According to DD-RSH-CAM, the oxygen vacancy in CuMgVO₄ (Cmcm) (8g (0.25, 0.02, 0.25)) (remark: further charges may be stable) has a (2+/+) thermodynamic transition level above the valence band edge of 1.65 eV, a (2+/+) thermodynamic transition level below the conduction band edge of 2.43 eV, a (+/0) thermodynamic transition level above the valence band edge of 2.46 eV and a (+/0) thermodynamic transition level below the conduction band edge of 1.62 eV. At the hybrid DFT (HSE06) level, a fluorine-on-oxygen substitution in Ca₂Pt₃O₈ (R3̄m) (Wyckoff site 18h, x = 0.15, y = 0.85, z = 0.24) shows a (+/0) thermodynamic transition level above the valence band edge of 1.40 eV, a (+/0) thermodynamic transition level below the conduction band edge of 1.51 eV, a (0/-) thermodynamic transition level above the valence band edge of 2.16 eV and a (0/-) thermodynamic transition level below the conduction band edge of 0.75 eV. According to hybrid DFT (HSE06), Te vacancy in Rb5LiO2Te (P4/mmm) (remark: further charges may be stable) has a (2+/+) thermodynamic transition level above the valence band edge of 0.73 eV, a (2+/+) thermodynamic transition level below the conduction band edge of 1.22 eV, a (+/0) thermodynamic transition level above the valence band edge of 1.53 eV and a (+/0) thermodynamic transition level below the conduction band edge of 0.43 eV. At the DD-RSH-CAM level, a germanium-on-arsenic substitution in anorpiment (arsenic trisulfide) (site multiplicity 2, Wyckoff letter i, coordinates 0.06, 0.14, 0.33) shows a (+/0) thermodynamic transition level above the valence band edge of 0.44 eV, a (+/0) thermodynamic transition level below the conduction band edge of 2.60 eV, a (0/-) thermodynamic transition level above the valence band edge of 1.25 eV and a (0/-) thermodynamic transition level below the conduction band edge of 1.79 eV. At the hybrid DFT (HSE06) level, an antimony–gallium divacancy in gallium antimonide shows a (0/2-) thermodynamic transition level above the valence band edge of 0.45 eV and a (0/2-) thermodynamic transition level below the conduction band edge of 0.30 eV. According to r2SCAN with HSE06 band edges, an yttrium-on-carbon substitution in 4H-silicon carbide (Wyckoff position 2a (0, 0, 0.19)) (remark: further charges may be stable) has a (3+/2+) thermodynamic transition level above the valence band edge of 1.28 eV, a (3+/2+) thermodynamic transition level below the conduction band edge of 1.87 eV, a (2+/+) thermodynamic transition level above the valence band edge of 2.09 eV, a (2+/+) thermodynamic transition level below the conduction band edge of 1.05 eV, a (+/-) thermodynamic transition level above the valence band edge of 2.62 eV and a (+/-) thermodynamic transition level below the conduction band edge of 0.52 eV. At the hybrid DFT (HSE06) level, an arsenic-on-tantalum substitution in orthorhombic tantalum(V) nitride (Wyckoff position 8f (0, 0.13, 0.56)) shows a (4+/3+) thermodynamic transition level above the valence band edge of 0.75 eV and a (4+/3+) thermodynamic transition level below the conduction band edge of 1.49 eV. According to hybrid DFT (HSE06), N vacancy in MgCN2 (R-3m) has a (+/0) thermodynamic transition level above the valence band edge of 4.06 eV and a (+/0) thermodynamic transition level below the conduction band edge of 1.02 eV.